First-principles data

compound	symmetry	case	functional	result
Hg1 S2 Zn1	Cm, monoclinic	biaxially strained by -1.5% in the (010) plane	r2SCAN meta-GGA	longest S–X distance (X = first-shell neighbor) 2.548 Å; strain perpendicular to the (010) plane 1.641 %
Nb3 S8 V3	Pm, monoclinic	biaxially strained by +1.2% in the (100) plane	DFT (PBEsol)	longest S–X distance (X = first-shell neighbor) 2.642 Å; strain perpendicular to the (100) plane -1.004 %
Ge8 S1 Se7	Pm, monoclinic	biaxially strained by +2.4% in the (001) plane	rev-vdW-DF2	longest S–X distance (X = first-shell neighbor) 2.510 Å; strain perpendicular to the (001) plane -0.958 %
Hf1 Pt1 S4	P2/m, monoclinic	biaxially strained by +1.6% in the (001) plane	PBE+D3(BJ)	longest S–X distance (X = first-shell neighbor) 2.550 Å; strain perpendicular to the (001) plane -0.720 %
Cd1 Hg2 S3	Cm, monoclinic	biaxially strained by -2% in the (100) plane	DFT (PBEsol)	longest S–X distance (X = first-shell neighbor) 2.539 Å; strain perpendicular to the (100) plane 1.930 %
Bi4 S1 Se1 Te4	C2/m, monoclinic	at 6 gigapascals	PBE+D3(BJ)	longest S–X distance (X = first-shell neighbor) 2.927 Å; change in cell volume -10.33 %
Pt3 S2 Se4	C2/m, monoclinic	uniaxially strained by -1.6% along [010]	rev-vdW-DF2	longest S–X distance (X = first-shell neighbor) 2.416 Å; avg. transverse strain ε_T 0.821 %
O3 S1 Zr2	Pmm2, orthorhombic	biaxially strained by +2% in the (001) plane	DFT (PBE)	longest S–X distance (X = first-shell neighbor) 2.776 Å; strain perpendicular to the (001) plane -2.616 %
Pt2 S1 Se3	Cm, monoclinic	biaxially strained by +1.6% in the (100) plane	PBE+D3(BJ)	longest S–X distance (X = first-shell neighbor) 2.452 Å; strain perpendicular to the (100) plane -2.153 %
Ga2 S3	Imm2, orthorhombic	at 4 gigapascals	DFT-LDA	longest S–X distance (X = first-shell neighbor) 2.281 Å; change in cell volume -7.354 %
Pb4 S1 Se1 Te2	C2/m, monoclinic	uniaxially strained by -0.75% along [100]	DFT-LDA	longest S–X distance (X = first-shell neighbor) 2.961 Å; avg. transverse strain ε_T 0.264 %
TaNbS5	Amm2	at 6 GPa	DFT (PBE)	longest S–X distance (X = first-shell neighbor) 2.518 Å; change in cell volume -7.119 %
Mn1 S2	Pnma, orthorhombic	biaxially strained by -0.8% in the (001) plane	DFT (PBEsol)	longest S–X distance (X = first-shell neighbor) 2.302 Å; strain perpendicular to the (001) plane 0.774 %
C1 Cr1 S1	Pmn21, orthorhombic	biaxially strained by -0.8% in the (001) plane	DFT (PBEsol)	longest S–X distance (X = first-shell neighbor) 1.715 Å; strain perpendicular to the (001) plane 0.460 %
Al1 Cd1 Cl1 S2	P2/m, monoclinic	at 4.5 gigapascals	r2SCAN meta-GGA	longest S–X distance (X = first-shell neighbor) 2.491 Å; change in cell volume -8.010 %
Re2 S1 Se7 W2	Pm, monoclinic	uniaxially strained by +3.6% along [100]	r²SCAN+D3(BJ)	longest S–X distance (X = first-shell neighbor) 2.396 Å; avg. transverse strain ε_T -0.781 %
S3 Sb4 Se3	Pm, monoclinic	uniaxially strained by -0.5% along [010]	r²SCAN+D3(BJ)	longest S–X distance (X = first-shell neighbor) 2.693 Å
Bi1 In1 S2 Te1	Imm2, orthorhombic	-	DFT (PBE)	longest S–X distance (X = first-shell neighbor) 2.733 Å
Cd1 S2 Zn1	Ima2, orthorhombic	biaxially strained by -4.5% in the (100) plane	r2SCAN meta-GGA	longest S–X distance (X = first-shell neighbor) 2.507 Å; strain perpendicular to the (100) plane 4.679 %
Li1 Na2 S3	Amm2, orthorhombic	biaxially strained by +2% in the (001) plane	DFT (PBEsol)	longest S–X distance (X = first-shell neighbor) 2.155 Å; strain perpendicular to the (001) plane -1.288 %
Cd1 S1 Se1 Zn1	Pmm2, orthorhombic	biaxially strained by -0.8% in the (001) plane	DFT (PBE)	longest S–X distance (X = first-shell neighbor) 2.563 Å; strain perpendicular to the (001) plane 0.987 %
Cd1 S3 Zn2	Imm2, orthorhombic	biaxially strained by +0.5% in the (100) plane	DFT (PBE)	longest S–X distance (X = first-shell neighbor) 2.569 Å; strain perpendicular to the (100) plane -0.390 %
S1 Se1 Sn2	Pmn21, orthorhombic	uniaxially strained by +1% along [001]	rev-vdW-DF2	longest S–X distance (X = first-shell neighbor) 2.707 Å; avg. transverse strain ε_T -0.297 %
NbW2MoS8	Pmm2	+1% biaxial strain in the (010) plane	PBE+D3(BJ)	longest S–X distance (X = first-shell neighbor) 2.460 Å; strain perpendicular to the (010) plane -0.251 %